formula  space group  system  theory  remark  defect formation energy [eV]
Ir₄Zn₃Si  I4/mmm  neutral Ir on the Zn site (14-fold site), 32-atom cell, chemical potentials of the pure elements  LDA  doubtful: it includes the strain energy of another functional's geometry  1.68
Ba₂GaAsO  P1̄  neutral Ga self-interstitial, 30-atom cell, chemical potentials of the pure elements  r²SCAN  -  1.44
VP₂O₇  P1  neutral O-site vacancy (site 2 of 4), 40-atom cell, chemical potentials of the pure elements  PBEsol  doubtful: it relaxed to a cell whose proportions differ from the given one's by over 8%  3.93
Y2CrAgC  P4/mmm  neutral Cr vacancy, 30-atom cell, from the pure elements  PBEsol  -  2.06
HfCrAl₄  Pmma  neutral N in an interstitial position, 24-atom cell, chemical potentials of the pure elements  PBEsol  -  -1.32
Fr₅PtPoO₂  P4/mmm  neutral O-site vacancy, 36-atom cell, chemical potentials of the pure elements  PBEsol  -  3.53
Sr₃CaZn₂  P4/mmm  neutral Sr-site vacancy (14-fold site), 24-atom cell, chemical potentials of the pure elements  HSE06  doubtful: it includes the strain energy of another functional's geometry  2.00
KSr2InBr6  R3  neutral Sr vacancy (site 1 of 2), 30-atom cell, from the pure elements  HSE06  doubtful: it includes the strain energy of another functional's geometry  4.75
La2Cu3PtGe4  P-4m2  neutral Ge vacancy (site 1 of 3), 30-atom cell, from the pure elements  PET-MAD-S 1.6 (machine-learned potential)  -  1.03
CrPtPdNi  F222  neutral Ni-on-Pt antisite, 32-atom cell, from the pure elements  PBEsol  -  0.71
Sc₆Sb₃AsSe₂  C2/m  neutral Sb on the Se site, 36-atom cell, chemical potentials of the pure elements  HSE06  doubtful: it includes the strain energy of another functional's geometry  1.28
Ag₂GaAlSe₄  I4̄  neutral Ag on the Ga site, 32-atom cell, chemical potentials of the pure elements  PET-MAD-S 1.6 (machine-learned potential)  -  2.43